Relaxed structures from a DFT study of IrF6 adsorbed on Ir(111) precovered with 5.8 NH per nm²

They can include metastable forms and reference structures, such as a clean host or a free molecule. Learned potentials proposed many of the starting structures, and made any amorphous part.

A slab (F6H6Ir97N6, net moment 1 μB), relaxed in rev-vdW-DF2 with the first 64 atoms held:
115
Lattice="10.9144 0 0 -5.4572 9.4522 0 0 0 30" pbc="T T F"
Ir 1.364 0.788 6
Ir 4.093 0.788 6
Ir 6.822 0.788 6
Ir 9.55 0.788 6
Ir 0 3.151 6
Ir 2.729 3.151 6
Ir 5.457 3.151 6
Ir 8.186 3.151 6
Ir -1.364 5.514 6
Ir 1.364 5.514 6
Ir 4.093 5.514 6
Ir 6.822 5.514 6
Ir -2.729 7.877 6
Ir 0 7.877 6
Ir 2.729 7.877 6
Ir 5.457 7.877 6
Ir 0 0 8.228
Ir 2.729 0 8.228
Ir 5.457 0 8.228
Ir 8.186 0 8.228
Ir -1.364 2.363 8.228
Ir 1.364 2.363 8.228
Ir 4.093 2.363 8.228
Ir 6.822 2.363 8.228
Ir -2.729 4.726 8.228
Ir 0 4.726 8.228
Ir 2.729 4.726 8.228
Ir 5.457 4.726 8.228
Ir -4.093 7.089 8.228
Ir -1.364 7.089 8.228
Ir 1.364 7.089 8.228
Ir 4.093 7.089 8.228
Ir 0 1.575 10.456
Ir 2.729 1.575 10.456
Ir 5.457 1.575 10.456
Ir 8.186 1.575 10.456
Ir -1.364 3.938 10.456
Ir 1.364 3.938 10.456
Ir 4.093 3.938 10.456
Ir 6.822 3.938 10.456
Ir -2.729 6.301 10.456
Ir 0 6.301 10.456
Ir 2.729 6.301 10.456
Ir 5.457 6.301 10.456
Ir -4.093 8.665 10.456
Ir -1.364 8.665 10.456
Ir 1.364 8.665 10.456
Ir 4.093 8.665 10.456
Ir 1.364 0.788 12.684
Ir 4.093 0.788 12.684
Ir 6.822 0.788 12.684
Ir 9.55 0.788 12.684
Ir 0 3.151 12.684
Ir 2.729 3.151 12.684
Ir 5.457 3.151 12.684
Ir 8.186 3.151 12.684
Ir -1.364 5.514 12.684
Ir 1.364 5.514 12.684
Ir 4.093 5.514 12.684
Ir 6.822 5.514 12.684
Ir -2.729 7.877 12.684
Ir 0 7.877 12.684
Ir 2.729 7.877 12.684
Ir 5.457 7.877 12.684
Ir 2.732 0.002 14.869
Ir -1.364 2.362 14.884
Ir 1.362 2.364 14.913
Ir 4.096 2.368 14.881
Ir 6.825 2.366 14.907
Ir -2.724 4.731 14.921
Ir 0.014 4.719 14.913
Ir 5.477 4.73 14.911
Ir 2.743 4.752 14.947
Ir -1.366 7.081 14.915
Ir 1.368 7.088 14.864
Ir 4.098 7.082 14.879
Ir 6.818 7.081 14.886
Ir 0.013 9.442 14.896
Ir 2.733 9.442 14.921
Ir 5.458 9.447 14.915
Ir 0.026 1.535 17.1
Ir 5.428 1.511 17.138
Ir 8.231 1.52 17.137
Ir 2.722 1.589 17.089
Ir -1.31 3.934 17.125
Ir 1.373 3.93 17.091
Ir 4.072 3.897 17.114
Ir -0.007 6.259 17.106
Ir -4.069 8.704 17.113
Ir -1.348 8.712 17.103
Ir 1.341 8.727 17.14
Ir 4.122 8.703 17.112
Ir 2.747 6.268 17.244
Ir 5.442 6.314 17.206
Ir -2.655 6.342 17.29
Ir 6.846 3.89 17.395
N 5.303 3.024 18.44
N 8.386 3.028 18.445
N 1.274 7.119 18.368
N 4.116 7.194 18.437
N -2.694 8.04 18.422
N 6.829 5.589 18.473
F 2.832 1.513 19.252
F -0.061 1.55 19.277
F 1.384 3.985 19.286
H 1.249 7.096 19.395
H -2.701 8.126 19.447
H 5.191 2.968 19.462
H 8.506 2.978 19.466
H 6.805 5.642 19.499
H 4.117 7.22 19.464
Ir 1.404 2.325 20.407
F 1.427 0.702 21.411
F 2.821 3.095 21.43
F 0.025 3.103 21.473
